Relaxed structures from a DFT study of these cases:
- an O vacancy with added 2 H near the interface of SiO2 on Si0.5Ge0.5(001) strained to Si
- an O vacancy near the interface of SiO2 on Si0.5Ge0.5(001) strained to Si

They can include metastable forms and reference structures, such as a clean host or a free molecule. Learned potentials proposed many of the starting structures, and made any amorphous part.

A periodic cell (Ge44H8O68Si89, charge -1, net moment 1 μB), relaxed in r2SCAN:
209
Lattice="10.8886 0 0 0 10.8886 0 0.5626 0.159 30.5215" pbc="T T T"
O 2.87 8.135 0.132
O 8.385 2.643 0.257
Si 1.7 7.065 0.608
Si 3.937 9.294 0.644
Si 1.327 1.22 0.729
Si 4.405 4.122 0.653
Si 7.29 1.522 0.783
Si 7.506 7.33 0.779
Si 9.14 9.081 0.761
Si 9.45 3.755 0.863
Si 2.803 5.369 1.88
Si 8.316 5.469 2.006
Ge 0.142 8.211 1.976
Ge 5.622 8.207 1.957
Si 2.814 10.849 2.017
Ge 5.727 2.776 2.068
Si 8.281 10.793 2.13
Ge 0.105 2.602 2.196
Ge 4.207 6.739 3.322
Ge 4.22 1.362 3.374
Si 1.54 4.054 3.406
Ge 9.715 6.767 3.44
Si 1.496 9.525 3.446
Si 7.033 4.136 3.487
Si 6.885 9.526 3.497
Ge 9.616 1.235 3.581
Si 2.892 2.74 4.798
Ge 5.565 5.404 4.843
Si 2.878 8.148 4.752
Si 8.309 8.169 4.799
Si 8.322 2.744 4.868
Ge 0.174 5.364 4.86
Ge 0.149 10.776 4.945
Ge 5.534 10.866 4.882
Ge 1.558 1.354 6.237
Si 4.202 4.051 6.246
Ge 1.576 6.784 6.225
Ge 6.987 6.798 6.235
Si 4.155 9.477 6.23
Ge 6.968 1.367 6.257
Si 9.667 4.036 6.271
Si 9.61 9.451 6.285
Si 2.876 5.383 7.641
Si 8.303 5.373 7.624
Ge 0.151 8.139 7.649
Ge 5.582 8.186 7.639
Si 2.841 10.815 7.635
Si 8.287 10.832 7.644
Ge 0.163 2.715 7.673
Ge 5.586 2.742 7.668
Ge 4.183 1.316 9.027
Ge 9.65 6.731 9.041
Ge 9.63 1.318 9.066
Si 1.568 4.043 9.055
Si 6.995 4.062 9.064
Ge 4.2 6.778 9.059
Si 1.513 9.497 9.056
Si 6.956 9.519 9.059
Ge 11.06 5.347 10.448
Si 8.308 8.149 10.393
Si 2.885 2.699 10.455
Si 8.313 2.727 10.475
Ge 5.603 5.384 10.463
Si 2.857 8.181 10.453
Ge 5.553 10.844 10.461
Ge 11.016 10.807 10.48
Ge 7.003 6.797 11.85
Si 9.6 9.446 11.834
Ge 1.555 1.309 11.87
Ge 6.926 1.363 11.877
Si 4.225 4.03 11.855
Si 9.702 4.024 11.871
Ge 1.548 6.755 11.853
Si 4.16 9.528 11.874
Si 2.918 5.371 13.236
Si 8.384 5.411 13.211
Ge 10.974 8.098 13.232
Ge 5.581 8.205 13.219
Si 8.222 10.764 13.187
Ge 11.075 2.682 13.295
Si 2.832 10.818 13.341
Ge 5.559 2.754 13.36
Ge 9.622 1.166 14.543
Si 7.1 4.115 14.624
Ge 4.286 6.765 14.635
Si 1.468 9.366 14.645
Si 1.609 4.062 14.656
Si 6.907 9.511 14.688
Ge 4.131 1.354 14.794
Ge 9.627 6.76 14.755
Si 8.377 2.656 15.914
Ge 5.955 5.645 16.019
Si 2.837 8.043 16.027
Si 10.929 10.644 15.968
Ge 11.12 5.362 16.075
Si 8.271 8.229 16.108
Si 3.032 2.964 16.204
Ge 5.568 10.868 16.155
O 1.076 0.857 16.61
Si 10.064 3.593 17.229
Si 4.424 4.486 17.228
Si 7.215 1.243 17.349
Si 3.969 9.558 17.37
H 3.487 5.58 17.545
Si 1.528 6.749 17.498
Si 9.316 9.802 17.468
Si 0.804 2.004 17.72
O 2.295 2.668 17.7
O 8.323 0.156 17.832
Ge 6.929 7.13 17.76
H 3.028 10.485 18.06
O 0.534 7.85 18.209
H 9.628 4.005 18.577
O 6.764 2.027 18.709
O 5.035 4.007 18.672
H 2.076 6.044 18.679
Si 5.336 8.513 18.893
O 9.457 9.155 18.994
O 11.235 1.219 19.066
Si 6.328 3.409 19.413
Si 10.37 7.883 19.422
O 7.574 4.454 19.483
O 9.56 6.47 19.508
Si 7.987 6.025 19.674
O 5.957 9.797 19.741
O 4.75 7.493 20.059
Si 10.933 1.246 20.645
O 11.082 8.199 20.847
O 5.855 3.098 20.913
O 9.343 1.162 21.003
O 0.658 2.621 21.198
Si 5.664 10.375 21.228
O 4.681 0.765 21.292
O 7.722 6.336 21.265
O 0.736 10.809 21.289
O 3.261 2.928 21.54
Si 4.568 7.651 21.666
Si 4.729 2.317 21.757
O 1.616 4.956 21.913
Si 10.978 9.444 21.881
O 7.065 10.847 21.856
O 3.041 7.259 22.03
Si 8.617 0.229 22.124
Si 1.791 3.336 22.088
O 4.942 9.18 22.066
O 9.401 9.701 22.173
O 5.513 6.658 22.514
Si 7.014 6.099 22.706
Si 2.345 6.053 22.85
O 6.997 4.536 23.155
O 5.222 2.5 23.294
O 0.84 9.108 23.261
O 8.748 0.954 23.556
O 1.523 2.825 23.595
O 3.488 5.219 23.636
O 7.711 6.948 23.899
O 1.347 6.651 23.966
Si 6.219 3.479 24.12
H 1.985 3.226 24.338
Si 0.683 8.038 24.459
O 10.028 7.749 24.751
Si 8.112 1.192 25.014
O 7.227 2.546 24.968
O 5.358 4.343 25.185
Si 3.937 5.099 25.174
Si 8.602 7.207 25.225
O 7.212 10.784 25.436
O 2.766 4.186 25.835
O 4.058 6.56 25.838
O 1.376 8.605 25.785
O 9.348 1.424 26.028
O 8.764 5.804 26.033
O 7.977 8.351 26.196
O 5.457 8.814 26.219
Si 6.901 9.54 26.44
H 2.834 10.587 26.364
O 0.788 2.66 26.679
Si 4.562 7.65 26.929
Si 2.155 9.424 26.944
Si 2.061 3.542 27.141
Si 10.18 2.216 27.16
O 9.386 3.596 27.495
Si 9.001 5.177 27.512
O 3.265 8.391 27.559
O 3.154 2.599 27.859
O 5.312 4.148 27.93
O 6.935 10.16 27.939
O 5.43 6.827 28.029
O 1.649 4.757 28.109
O 1.098 9.938 28.056
O 10.216 6.017 28.207
O 5.415 1.441 28.258
O 7.626 5.346 28.336
O 10.363 1.166 28.384
Si 4.605 2.811 28.54
Si 6.042 5.44 28.615
Si 6.18 0.219 29.019
Si 0.606 5.515 29.083
Si 11.035 10.747 29.09
O 9.927 9.729 29.699
O 1.425 6.71 29.795
O 5.111 10.2 29.829
H 7.762 7.258 29.87
O 7.266 0.906 29.986
O 4.462 3.111 30.122
O 10.925 4.447 30.137
O 5.77 5.37 30.214
H 2.461 2.289 30.26
O 0.982 0.32 30.384

A periodic cell (Ge44H8O68Si89), relaxed in r2SCAN:
209
Lattice="10.8886 0 0 0 10.8886 0 0.5626 0.159 30.5215" pbc="T T T"
O 2.871 8.128 0.143
O 8.383 2.638 0.262
Si 4.406 4.118 0.638
Si 1.699 7.055 0.598
Si 3.941 9.29 0.635
Si 1.323 1.209 0.715
Si 7.288 1.513 0.774
Si 7.507 7.319 0.766
Si 9.145 9.074 0.753
Si 9.453 3.752 0.85
Si 2.807 5.364 1.877
Ge 5.627 8.198 1.95
Si 8.318 5.466 2.002
Ge 0.144 8.201 1.972
Si 2.814 10.846 2.011
Ge 5.725 2.769 2.058
Si 8.285 10.79 2.126
Ge 0.111 2.601 2.186
Ge 4.212 6.733 3.315
Ge 4.222 1.357 3.366
Si 1.54 4.052 3.403
Ge 9.718 6.761 3.436
Si 1.495 9.521 3.44
Si 7.028 4.13 3.479
Si 6.884 9.522 3.492
Ge 9.626 1.232 3.569
Si 2.894 2.734 4.798
Ge 5.565 5.402 4.84
Si 2.882 8.143 4.751
Si 8.312 8.161 4.803
Si 8.326 2.734 4.863
Ge 0.177 5.365 4.858
Ge 0.151 10.777 4.941
Ge 5.535 10.867 4.877
Ge 1.555 1.352 6.234
Si 4.205 4.05 6.244
Ge 1.573 6.784 6.223
Ge 6.981 6.793 6.232
Si 4.16 9.479 6.226
Ge 6.966 1.365 6.253
Si 9.67 4.036 6.265
Si 9.616 9.452 6.283
Si 2.88 5.388 7.644
Si 8.308 5.377 7.628
Ge 5.583 8.183 7.641
Si 2.844 10.82 7.637
Si 8.291 10.838 7.649
Ge 0.165 2.713 7.674
Ge 5.59 2.738 7.671
Ge 0.154 8.136 7.654
Ge 4.188 1.317 9.03
Ge 9.657 6.729 9.045
Ge 9.636 1.318 9.07
Si 1.565 4.045 9.057
Si 6.993 4.065 9.068
Ge 4.207 6.778 9.063
Si 1.513 9.5 9.059
Si 6.954 9.521 9.06
Si 8.31 8.147 10.398
Si 2.888 2.699 10.459
Si 8.315 2.725 10.482
Ge 11.061 5.349 10.455
Ge 5.606 5.39 10.473
Si 2.859 8.178 10.458
Ge 11.02 10.814 10.486
Ge 5.556 10.851 10.468
Si 9.602 9.451 11.835
Ge 1.553 1.317 11.876
Ge 6.922 1.37 11.883
Si 4.226 4.035 11.861
Si 9.702 4.028 11.879
Ge 1.543 6.761 11.86
Ge 7.003 6.802 11.858
Si 4.165 9.531 11.879
Si 2.918 5.38 13.248
Si 8.387 5.419 13.225
Ge 10.971 8.1 13.241
Ge 5.583 8.207 13.227
Si 8.222 10.773 13.191
Ge 11.074 2.683 13.308
Si 2.833 10.825 13.345
Ge 5.558 2.758 13.369
Ge 9.62 1.171 14.55
Si 7.098 4.121 14.633
Ge 4.29 6.771 14.644
Si 1.466 9.372 14.649
Si 1.609 4.066 14.666
Si 6.909 9.515 14.693
Ge 4.135 1.354 14.799
Ge 9.632 6.763 14.769
Si 8.378 2.663 15.922
Ge 5.953 5.65 16.032
Si 2.837 8.048 16.032
Si 10.931 10.653 15.977
Ge 11.125 5.365 16.091
Si 8.272 8.234 16.117
Si 3.033 2.959 16.212
Ge 5.57 10.869 16.161
O 1.078 0.873 16.601
Si 10.064 3.597 17.242
Si 4.418 4.486 17.234
Si 7.211 1.251 17.354
Si 3.968 9.564 17.375
H 3.462 5.573 17.523
Si 1.531 6.76 17.511
Si 9.317 9.81 17.478
Si 0.804 2.006 17.73
O 2.296 2.67 17.706
O 8.322 0.165 17.829
Ge 6.928 7.139 17.768
H 3.02 10.496 18.048
O 0.525 7.86 18.203
H 9.623 4.011 18.586
O 6.75 2.039 18.703
O 5.026 4.022 18.68
H 2.087 6.069 18.695
Si 5.332 8.521 18.902
O 9.454 9.162 18.999
O 11.229 1.206 19.061
Si 6.32 3.418 19.419
Si 10.37 7.89 19.427
O 7.569 4.462 19.473
O 9.559 6.476 19.502
Si 7.989 6.028 19.679
O 5.955 9.805 19.739
O 4.748 7.496 20.058
Si 10.935 1.245 20.646
O 11.086 8.203 20.846
O 5.854 3.103 20.917
O 9.346 1.164 21.004
O 0.665 2.627 21.175
Si 5.666 10.379 21.232
O 4.683 0.769 21.291
O 7.722 6.337 21.266
O 0.741 10.811 21.29
O 3.262 2.932 21.54
Si 4.566 7.652 21.668
Si 4.728 2.319 21.762
O 1.616 4.96 21.904
Si 10.983 9.448 21.886
O 7.069 10.849 21.853
O 3.039 7.263 22.028
Si 8.62 0.23 22.126
Si 1.789 3.341 22.079
O 4.945 9.181 22.064
O 9.405 9.703 22.172
O 5.512 6.656 22.509
Si 7.012 6.098 22.707
Si 2.343 6.053 22.846
O 6.998 4.535 23.155
O 5.223 2.499 23.296
O 0.844 9.108 23.264
O 8.749 0.953 23.558
O 1.507 2.827 23.582
O 3.487 5.218 23.63
O 7.707 6.949 23.898
O 1.347 6.648 23.964
Si 6.221 3.479 24.121
H 1.975 3.219 24.327
Si 0.683 8.035 24.459
O 10.028 7.747 24.749
Si 8.11 1.19 25.014
O 7.228 2.547 24.972
O 5.358 4.346 25.184
Si 3.935 5.096 25.168
Si 8.602 7.205 25.221
O 7.207 10.783 25.434
O 2.767 4.179 25.828
O 4.052 6.555 25.839
O 1.373 8.598 25.789
O 9.343 1.415 26.035
O 8.762 5.8 26.029
O 7.977 8.346 26.196
O 5.455 8.81 26.215
Si 6.899 9.535 26.432
H 2.829 10.586 26.364
O 0.786 2.654 26.677
Si 4.559 7.647 26.924
Si 2.154 9.419 26.942
Si 2.061 3.535 27.131
Si 10.178 2.212 27.158
O 9.387 3.593 27.499
Si 8.999 5.173 27.504
O 3.266 8.39 27.562
O 3.152 2.592 27.855
O 5.313 4.143 27.93
O 6.934 10.151 27.936
O 5.427 6.825 28.029
O 1.653 4.749 28.104
O 1.1 9.931 28.062
O 10.214 6.014 28.205
O 5.418 1.439 28.259
O 7.627 5.345 28.336
O 10.366 1.166 28.39
Si 4.603 2.807 28.531
Si 6.043 5.438 28.605
Si 6.18 0.212 29.008
Si 0.607 5.509 29.069
Si 11.032 10.741 29.085
O 9.921 9.723 29.697
O 1.425 6.703 29.791
O 5.11 10.197 29.827
H 7.768 7.251 29.856
O 7.267 0.889 29.987
O 4.454 3.107 30.118
O 10.93 4.444 30.133
H 2.458 2.269 30.239
O 5.773 5.367 30.21
O 0.969 0.301 30.396

A periodic cell (Ge44H8O68Si89), relaxed in r2SCAN:
209
Lattice="10.8886 0 0 0 10.8886 0 0.5626 0.159 30.5215" pbc="T T T"
O 2.867 8.161 0.145
O 8.385 2.671 0.253
Si 4.395 4.135 0.628
Si 1.694 7.082 0.587
Si 3.931 9.325 0.648
Si 1.325 1.241 0.703
Si 7.29 1.542 0.76
Si 9.451 3.79 0.839
Si 7.505 7.358 0.77
Si 9.147 9.106 0.76
Si 2.808 5.397 1.871
Ge 5.733 2.804 2.046
Si 8.324 5.506 1.999
Ge 0.152 8.238 1.968
Ge 5.63 8.243 1.956
Si 2.817 10.893 2.016
Si 8.292 10.831 2.124
Ge 0.118 2.644 2.173
Ge 4.214 6.774 3.311
Ge 4.235 1.404 3.367
Si 1.546 4.094 3.405
Ge 9.725 6.804 3.434
Si 1.5 9.567 3.435
Si 7.034 4.17 3.47
Si 6.894 9.569 3.496
Ge 9.635 1.281 3.563
Si 2.896 8.201 4.747
Si 2.918 2.791 4.8
Ge 5.58 5.453 4.83
Si 8.331 8.213 4.805
Ge 5.555 0.036 4.882
Si 8.344 2.79 4.859
Ge 0.193 5.424 4.859
Ge 0.168 10.832 4.935
Ge 1.586 1.4 6.227
Ge 6.998 6.841 6.225
Ge 1.588 6.855 6.223
Si 4.179 9.537 6.226
Ge 6.99 1.426 6.258
Si 4.226 4.119 6.251
Si 9.69 4.094 6.263
Si 9.64 9.511 6.283
Si 8.329 5.437 7.63
Si 2.911 5.484 7.645
Ge 5.612 8.245 7.629
Si 2.872 10.88 7.649
Si 8.334 10.907 7.648
Ge 0.215 2.784 7.655
Ge 5.62 2.808 7.675
Ge 0.182 8.212 7.668
Ge 4.212 1.396 9.034
Si 1.603 4.133 9.039
Ge 9.676 6.8 9.043
Si 6.986 9.583 9.038
Ge 9.704 1.393 9.053
Si 7.021 4.133 9.084
Ge 4.232 6.879 9.082
Si 1.547 9.569 9.09
Ge 0.205 5.424 10.441
Si 8.333 8.223 10.396
Ge 5.601 10.918 10.439
Si 2.935 2.818 10.454
Si 8.394 2.794 10.462
Ge 5.622 5.473 10.477
Si 2.899 8.275 10.521
Ge 0.195 10.922 10.512
Ge 7.019 1.404 11.821
Si 9.644 9.535 11.809
Ge 1.62 1.472 11.897
Si 4.275 4.118 11.9
Si 9.76 4.101 11.882
Ge 1.589 6.783 11.877
Ge 7.017 6.878 11.86
Si 4.218 9.687 11.922
Si 8.428 5.487 13.197
Ge 11.035 8.202 13.185
Ge 5.59 8.283 13.236
Si 8.267 10.824 13.195
Ge 5.747 2.847 13.283
Si 2.912 5.389 13.337
Si 3.001 0.247 13.399
Ge 11.114 2.784 13.368
Si 1.545 9.622 14.441
Ge 9.619 1.282 14.552
Ge 4.216 6.9 14.642
Si 7.164 4.211 14.659
Ge 9.63 6.88 14.675
Si 6.926 9.575 14.695
Si 1.61 4.11 14.856
Ge 4.445 1.702 14.963
Si 10.946 10.676 15.822
Si 2.791 8.365 15.907
Si 8.404 2.704 16.027
Ge 5.725 5.582 16.002
Ge 11.058 5.543 16.067
Si 8.171 8.141 16.067
Ge 5.705 10.957 16.237
O 1.036 0.762 16.704
Si 4.631 3.631 16.713
Si 2.441 3.682 17.173
Si 10.155 3.651 17.255
Si 1.777 6.816 17.299
Si 9.472 9.588 17.291
Si 4.03 9.674 17.366
Si 7.462 1.103 17.523
H 3.099 6.176 17.574
Ge 6.854 6.996 17.746
Si 0.694 1.843 17.846
O 8.536 10.813 17.834
O 5.532 3.327 18.042
H 1.712 4.673 18
H 3.157 10.608 18.128
O 2.197 2.378 18.169
H 9.774 4.019 18.631
O 10.031 8.862 18.649
O 1.153 7.182 18.768
Si 5.325 8.472 18.861
O 7.229 1.755 19.017
O 10.882 1.081 19.079
Si 6.517 3.18 19.307
O 7.613 4.37 19.45
O 9.592 6.353 19.462
Si 10.645 7.599 19.455
Si 8.016 5.943 19.641
O 6.014 9.698 19.748
O 4.645 7.473 19.985
O 5.635 3.173 20.645
Si 10.77 1.159 20.682
O 11.011 8.065 20.958
O 4.683 0.756 21.119
O 9.21 1.108 21.126
O 0.571 2.534 21.146
O 7.709 6.306 21.209
Si 5.612 10.327 21.197
O 0.609 10.721 21.279
O 3.16 2.855 21.488
Si 4.66 2.305 21.597
Si 4.467 7.625 21.595
O 1.526 4.886 21.889
Si 10.881 9.361 21.912
Si 1.695 3.262 22.044
O 2.956 7.193 21.963
O 4.784 9.171 21.988
O 6.956 10.761 21.966
Si 8.519 0.117 22.208
O 9.29 9.585 22.158
O 5.469 6.664 22.419
Si 6.961 6.091 22.637
Si 2.264 6 22.804
O 5.235 2.476 23.105
O 6.939 4.521 23.058
O 0.757 9.101 23.303
O 1.434 2.753 23.553
O 3.431 5.192 23.582
O 8.739 0.784 23.65
O 1.286 6.615 23.93
O 7.627 6.914 23.867
Si 6.175 3.442 24.006
H 1.887 3.167 24.294
Si 0.61 7.985 24.458
O 9.953 7.686 24.715
O 7.188 2.52 24.859
Si 8.051 1.166 25.046
O 5.291 4.258 25.09
Si 3.896 5.059 25.114
Si 8.52 7.178 25.193
O 7.107 10.807 25.5
O 2.718 4.17 25.794
O 4.06 6.51 25.797
O 1.276 8.513 25.815
O 8.684 5.788 26.027
O 9.262 1.445 26.08
O 7.91 8.341 26.155
O 5.391 8.805 26.22
H 2.781 10.496 26.291
Si 6.836 9.521 26.451
O 0.753 2.661 26.679
Si 4.517 7.611 26.9
Si 2.099 9.361 26.921
Si 2.037 3.542 27.117
Si 10.146 2.228 27.175
O 9.37 3.615 27.522
Si 8.978 5.193 27.506
O 3.206 8.322 27.536
O 3.146 2.613 27.835
O 5.327 4.143 27.908
O 5.402 6.817 28.008
O 6.897 10.11 27.967
O 1.643 4.766 28.087
O 1.087 9.934 28.051
O 5.413 1.445 28.245
O 10.21 6.043 28.17
O 10.357 1.177 28.398
O 7.624 5.373 28.365
Si 4.6 2.816 28.514
Si 6.033 5.445 28.598
Si 6.17 0.224 29.012
Si 0.6 5.54 29.046
Si 11.035 10.753 29.083
O 9.923 9.743 29.702
O 1.423 6.728 29.776
O 5.087 10.243 29.845
H 7.761 7.292 29.861
O 7.268 0.912 29.974
O 4.452 3.123 30.101
O 10.914 4.483 30.113
H 2.45 2.301 30.221
O 5.749 5.388 30.199
O 0.986 0.318 30.384

A periodic cell (Ge44H8O68Si89, charge +1, net moment 1 μB), relaxed in r2SCAN:
209
Lattice="10.8886 0 0 0 10.8886 0 0.5626 0.159 30.5215" pbc="T T T"
O 2.865 8.132 0.146
O 8.381 2.639 0.264
Si 4.404 4.119 0.62
Si 1.695 7.054 0.584
Si 3.941 9.293 0.622
Si 1.318 1.202 0.697
Si 9.139 9.073 0.736
Si 7.287 1.51 0.76
Si 9.455 3.753 0.839
Si 7.502 7.314 0.754
Si 2.81 5.366 1.873
Ge 5.625 8.196 1.943
Ge 5.719 2.767 2.047
Si 8.316 5.465 1.999
Ge 0.137 8.201 1.964
Si 2.814 10.848 2.004
Si 8.288 10.789 2.122
Ge 0.117 2.6 2.175
Ge 4.212 6.735 3.305
Ge 4.221 1.357 3.356
Si 1.541 4.051 3.391
Ge 9.718 6.761 3.427
Si 1.493 9.519 3.423
Si 7.024 4.125 3.464
Si 6.884 9.52 3.481
Ge 9.63 1.235 3.555
Si 2.893 2.733 4.798
Ge 5.567 5.404 4.837
Si 2.881 8.143 4.752
Si 8.311 8.159 4.804
Si 8.324 2.733 4.862
Ge 0.178 5.364 4.854
Ge 0.152 10.774 4.937
Ge 5.536 10.867 4.872
Ge 1.554 1.347 6.227
Ge 6.965 1.361 6.247
Si 4.207 4.051 6.234
Ge 1.573 6.78 6.217
Ge 6.981 6.79 6.227
Si 4.162 9.48 6.219
Si 9.672 4.037 6.256
Si 9.617 9.453 6.276
Si 2.883 5.388 7.65
Si 8.311 5.377 7.634
Ge 5.581 8.181 7.644
Si 2.848 10.82 7.643
Ge 0.163 2.71 7.676
Ge 5.59 2.738 7.673
Ge 0.156 8.134 7.656
Si 8.293 10.838 7.654
Ge 4.188 1.32 9.029
Ge 9.658 6.732 9.045
Ge 9.637 1.319 9.07
Si 1.565 4.042 9.053
Si 6.993 4.064 9.065
Ge 4.208 6.779 9.063
Si 1.514 9.498 9.056
Si 6.953 9.519 9.057
Si 8.308 8.147 10.408
Si 2.887 2.699 10.47
Si 8.314 2.725 10.492
Ge 5.609 5.39 10.481
Ge 11.064 5.35 10.463
Si 2.858 8.177 10.47
Ge 11.023 10.814 10.493
Ge 5.557 10.852 10.475
Si 9.604 9.451 11.838
Ge 1.554 1.315 11.88
Ge 6.921 1.37 11.887
Si 4.228 4.037 11.865
Si 9.703 4.028 11.882
Ge 1.545 6.758 11.867
Ge 7.004 6.802 11.864
Si 4.165 9.532 11.881
Si 8.391 5.419 13.238
Ge 5.583 8.207 13.24
Si 8.224 10.773 13.2
Ge 11.073 2.681 13.32
Si 2.922 5.38 13.261
Ge 10.971 8.099 13.252
Ge 5.559 2.758 13.381
Si 2.836 10.826 13.357
Ge 9.617 1.173 14.558
Si 7.097 4.124 14.643
Si 1.609 4.065 14.675
Ge 4.289 6.772 14.655
Si 1.468 9.373 14.655
Si 6.911 9.516 14.7
Ge 4.136 1.355 14.806
Ge 9.634 6.764 14.781
Si 8.38 2.667 15.934
Ge 5.955 5.654 16.044
Si 2.837 8.051 16.042
Si 10.931 10.655 15.986
Ge 11.128 5.364 16.104
Si 8.272 8.236 16.128
Si 3.035 2.959 16.227
Ge 5.571 10.869 16.169
O 1.078 0.882 16.593
Si 4.42 4.489 17.248
Si 10.067 3.598 17.255
Si 7.211 1.254 17.364
Si 3.969 9.566 17.383
H 3.46 5.576 17.523
Si 1.53 6.766 17.524
Si 9.319 9.813 17.492
Si 0.805 2.001 17.739
O 2.297 2.668 17.714
O 8.323 0.169 17.83
Ge 6.933 7.14 17.779
H 3.02 10.503 18.046
O 0.519 7.865 18.204
H 9.626 4.014 18.597
O 6.741 2.041 18.705
O 5.028 4.03 18.692
H 2.092 6.078 18.706
Si 5.335 8.524 18.911
O 9.452 9.162 19.008
O 11.226 1.188 19.056
Si 6.322 3.42 19.431
Si 10.37 7.892 19.439
O 7.574 4.46 19.469
O 9.561 6.477 19.505
Si 7.995 6.023 19.688
O 5.954 9.812 19.738
O 4.75 7.496 20.058
Si 10.938 1.243 20.647
O 5.86 3.106 20.927
O 11.09 8.207 20.852
O 9.35 1.165 21.003
O 0.673 2.631 21.152
Si 5.668 10.384 21.236
O 4.686 0.774 21.291
O 7.72 6.334 21.267
O 0.747 10.813 21.293
O 3.266 2.937 21.537
Si 4.565 7.654 21.672
Si 4.729 2.321 21.768
O 1.616 4.963 21.895
Si 10.988 9.452 21.894
O 7.074 10.848 21.851
O 3.038 7.265 22.024
Si 8.624 0.233 22.128
Si 1.789 3.344 22.068
O 4.946 9.184 22.062
O 9.41 9.707 22.177
O 5.512 6.658 22.51
Si 7.01 6.097 22.712
Si 2.342 6.054 22.841
O 6.996 4.536 23.159
O 5.222 2.499 23.303
O 0.849 9.11 23.271
O 8.748 0.963 23.558
O 1.497 2.826 23.567
O 3.488 5.218 23.623
O 7.71 6.952 23.895
O 1.349 6.647 23.963
Si 6.219 3.481 24.127
H 1.967 3.212 24.314
Si 0.686 8.032 24.461
O 10.031 7.746 24.752
Si 8.106 1.191 25.013
O 7.225 2.549 24.98
O 5.356 4.349 25.188
Si 3.932 5.097 25.162
Si 8.604 7.205 25.218
O 7.205 10.781 25.427
O 2.762 4.177 25.819
O 4.043 6.554 25.839
O 1.374 8.591 25.795
O 9.336 1.409 26.041
O 8.76 5.797 26.025
O 7.977 8.343 26.196
O 5.454 8.808 26.207
Si 6.898 9.531 26.421
H 2.826 10.589 26.361
O 0.783 2.648 26.67
Si 4.557 7.647 26.917
Si 2.157 9.419 26.938
Si 2.058 3.531 27.118
Si 10.176 2.21 27.154
O 9.389 3.592 27.503
Si 8.997 5.17 27.498
O 3.271 8.395 27.566
O 3.149 2.589 27.847
O 5.311 4.143 27.928
O 6.932 10.148 27.929
O 5.427 6.827 28.026
O 1.651 4.742 28.099
O 1.107 9.93 28.068
O 10.209 6.015 28.205
O 5.418 1.442 28.261
O 7.628 5.342 28.338
O 10.368 1.17 28.394
Si 4.597 2.808 28.521
Si 6.043 5.44 28.594
Si 6.181 0.211 28.994
Si 0.607 5.508 29.055
Si 11.03 10.739 29.076
O 9.914 9.719 29.686
O 1.426 6.701 29.782
H 7.765 7.24 29.846
O 5.112 10.199 29.823
O 7.269 0.881 29.983
O 4.44 3.109 30.112
O 10.935 4.45 30.134
H 2.448 2.252 30.21
O 5.773 5.369 30.204
O 0.951 0.287 30.407
